When B2Al2P3Sb in Cm is calculated with hybrid DFT (HSE06), the density is 3.454 g/cm³, the mean distance to the nearest neighbour is 2.119 Å, the lattice constant a is 12.07 Å, the lattice constant b is 3.633 Å, the lattice constant c is 6.439 Å and the β of the conventional cell is 98.85 °.
When NiCo2Si2 in Pmma, no. 51 is calculated with DFT (PBEsol), the density is 6.876 g/cm³, the mean distance to the nearest neighbour is 2.301 Å, the lattice constant a is 4.799 Å, the lattice constant b is 3.675 Å, the lattice constant c is 6.374 Å and the mean distance from the Si site to its first shell of neighbours is 2.373 Å.
When Al4SiGeS10 in P1, no. 1 is calculated with DFT (r2SCAN), the density is 2.283 g/cm³, the mean distance to the nearest neighbour is 2.175 Å, the lattice constant a is 6.859 Å, the lattice constant b is 6.964 Å, the lattice constant c is 9.756 Å and the mean distance from the Al site to its 4 nearest neighbours is 2.275 Å.
When In2GaAlSb4 in R3m, no. 160 is calculated with DFT (r2SCAN), the density is 5.247 g/cm³, the mean distance to the nearest neighbour is 2.723 Å, the lattice constant a is 4.495 Å, the lattice constant c is 44.14 Å and the mean distance from the Sb site to its 4 nearest neighbours is 2.756 Å.
We ran r2SCAN+rVV10 on NbPtSe2Te2 in P-3m1, no. 164 and found that its density is 7.955 g/cm³, its mean distance to the nearest neighbour is 2.657 Å, its lattice constant a is 3.711 Å, its lattice constant c is 12.27 Å and its mean distance from the Nb site to its 6 nearest neighbours is 2.802 Å.
We ran DFT (PBEsol) on CoPt2Zn in P4mm, no. 99 and found that its density is 15.90 g/cm³, its mean distance to the nearest neighbour is 2.575 Å, its lattice constant a is 2.725 Å, its lattice constant c is 7.237 Å and its mean distance from the Pt site to its 12 nearest neighbours is 2.719 Å.
We ran DFT (r2SCAN) on AlRh in C2/m, no. 12 and found that its density is 7.256 g/cm³, its mean distance to the nearest neighbour is 2.491 Å, its lattice constant a is 12.26 Å, its lattice constant b is 4.053 Å, its lattice constant c is 7.005 Å and its β of the conventional cell is 121.3 °. In experiments on AlRh (Pm-3m), the density is 8.1 g/cm³ (X-ray).
When PtSc2SnO6 in R3 is calculated with DFT (r2SCAN), the density is 6.790 g/cm³, the mean distance to the nearest neighbour is 2.070 Å, the lattice constant a is 5.367 Å, the lattice constant c is 14.70 Å and the mean distance from the Sc site to its 6 nearest neighbours is 2.143 Å.
We ran DFT (PBEsol) on Au2GaGe2 in Cmc21, no. 36 and found that its density is 9.893 g/cm³, its mean distance to the nearest neighbour is 2.552 Å, its lattice constant a is 4.181 Å, its lattice constant b is 12.60 Å, its lattice constant c is 7.760 Å and its mean distance from the Ge site to its first shell of neighbours is 2.690 Å.
When In2S2Se in R-3m, no. 166 is calculated with rev-vdW-DF2, the density is 5.278 g/cm³, the mean distance to the nearest neighbour is 2.628 Å, the lattice constant a is 3.884 Å, the lattice constant c is 26.92 Å and the mean distance from the In site to its 6 nearest neighbours is 2.743 Å.
We ran DFT (r2SCAN) on LaAg2Sn2 in I4/mmm and found that its density is 7.959 g/cm³, its mean distance to the nearest neighbour is 2.920 Å, its lattice constant a is 4.565 Å, its lattice constant c is 11.86 Å and its mean distance from the Sn site to its 5 nearest neighbours is 2.774 Å.
When C4H3OsO4P in Cc, no. 9 is calculated with HSE06+D3, the density is 2.886 g/cm³, the mean distance to the nearest neighbour is 1.287 Å, the lattice constant a is 12.16 Å, the lattice constant b is 7.134 Å, the lattice constant c is 9.341 Å and the β of the conventional cell is 107.3 °.
When Se in C2/m, no. 12 is calculated with r2SCAN+D3(BJ), the density is 4.820 g/cm³, the mean distance to the nearest neighbour is 2.348 Å, the lattice constant b is 5.111 Å, the β of the conventional cell is 91.52 ° and the mean distance from the Se site to its first shell of neighbours is 2.348 Å. Experimentally, Se (phase not stated) has a density of 4.79 g/cm³ (at STP).
When LiLuPtGe in F-43m, no. 216 is calculated with DFT (PBEsol), the density is 11.53 g/cm³, the mean distance to the nearest neighbour is 2.761 Å, the lattice constant a is 6.375 Å and the mean distance from the Pt site to its 8 nearest neighbours is 2.761 Å.
We ran DFT (r2SCAN) on ScGaInYN4 in Pm and found that its density is 5.245 g/cm³, its mean distance to the nearest neighbour is 2.049 Å, its lattice constant a is 5.496 Å, its lattice constant b is 3.517 Å, its lattice constant c is 6.134 Å and its β of the conventional cell is 90.89 °.
When GaAs5Se6Te3 in P3m1, no. 156 is calculated with HSE06+D3, the density is 5.962 g/cm³, the mean distance to the nearest neighbour is 2.664 Å, the lattice constant a is 3.835 Å, the lattice constant c is 28.45 Å and the mean distance from the Ga site to its 3 nearest neighbours is 2.515 Å.